{"formula": "SnSSe", "case": "sheet, +0.8% biaxial strain in its plane", "xc": "PBEsol", "lowest optical phonon at the zone centre (negative if imaginary) [cm⁻¹]": 133.8}
{"formula": "Se₄SnZr", "case": "ultrathin sheet, isotropic in-plane strain of +1.2%", "xc": "PBEsol", "lowest optical phonon at the zone centre (negative if imaginary) [cm⁻¹]": 13.86}
{"formula": "Ca₂O₆TiZr", "sg": "No. 25", "xc": "MACE-MPA-0+D3(BJ) (machine-learned potential)", "lowest optical phonon at the zone centre (negative if imaginary) [cm⁻¹]": 83.99}
{"formula": "Bi₂GeS₂Te₂", "case": "ultrathin sheet, uniaxial strain ε_yy = +1.6%, y in-plane and ⊥ shortest lattice vector", "xc": "PET-OMat-S (machine-learned potential)", "lowest optical phonon at the zone centre (negative if imaginary) [cm⁻¹]": 22.62}
{"formula": "Cd₂SSe", "sg": "No. 115", "case": "under biaxial strain of -1.5% in the (001) plane", "xc": "PET-OMat-S (machine-learned potential)", "lowest optical phonon at the zone centre (negative if imaginary) [cm⁻¹]": 46.34}
{"formula": "Pb2ZrTiO6", "sg": "P4/mmm", "xc": "MACE-MPA-0+D3(BJ) (machine-learned potential)", "lowest optical phonon at the zone centre (negative if imaginary) [cm⁻¹]": -199.6}
{"formula": "GeSiTi₂", "sg": "No. 51", "xc": "PET-MAD-S 1.6 (machine-learned potential)", "remark": "doubtful: it relaxed to a cell whose proportions differ from the given one's by over 8%", "lowest optical phonon at the zone centre (negative if imaginary) [cm⁻¹]": 86.46}
{"formula": "vacancy-ordered double perovskite caesium hexachloroplumbate(IV)", "sg": "No. 225", "case": "at a pressure of 6 GPa", "xc": "PBE", "lowest optical phonon at the zone centre (negative if imaginary) [cm⁻¹]": 62.54, "birefringence (extraordinary less ordinary index)": 0.000}